At the r2SCAN level, VNbO4 in P21 (spins alternating (001) planes) shows a theoretical band gap of 0.22 eV.
At the PW91 level, CoCuIn2 in P-6m2 shows a theoretical band gap of 0.00 eV.
At the HSEsol level, tetragonal SnMgS$_2$ in P4mm shows a theoretical band gap of 1.15 eV.
According to HSE06, hexagonal SnSiO$_4$ in P-6m2 (on the lattice of TiSiO4) has a theoretical band gap of 5.31 eV.
According to PBEsol, tetragonal PtCu in P4/mmm has a theoretical band gap of 0.00 eV.
At the PBE+D3 level, trigonal AgGaSeTe in P3m1 (-2.4% uniaxial strain along [0001]) shows a theoretical band gap of 0.00 eV.
At the PBEsol level, cubic Ti$_2$Ni in Fd-3m (at 4.5 GPa) shows a theoretical band gap of 0.00 eV.
According to PBE0, monoclinic LuScTa$_2$O$_8$ in C2 has a theoretical band gap of 6.25 eV.
According to r2SCAN, monoclinic YLuSi$_2$O$_7$ in C2 (+1.6% uniaxial strain along [001], other dimensions held) has a theoretical band gap of 5.36 eV.
At the PBEsol level, chalcopyrite CdSnSb$_2$ (+1.5% biaxial strain in the (001) plane, other dimensions held) shows a theoretical band gap of 0.00 eV.
Measurements on CaTiO3 (perovskite) find a band gap of 3.5 eV (approximate value). According to PBEsol, orthorhombic CaTiO$_3$ in Cmcm has a theoretical band gap of 2.08 eV.
At the PBEsol level, a sheet of Hf$_2$TiSe$_6$ (-1% uniaxial strain in its plane, at right angles to a shortest lattice vector) shows a theoretical band gap of 0.00 eV.